Calculated properties

| Crystal | Symmetry | Case | Theory | Mean distance to the nearest neighbour [Å] | Mean distance from the Pd site to its 12 nearest neighbours [Å] |
|---|---|---|---|---|---|
| AuPd3 | Pm-3m | lattice parameters set to AuCu3 values | DFT-PBEsol | 2.626 | 2.626 |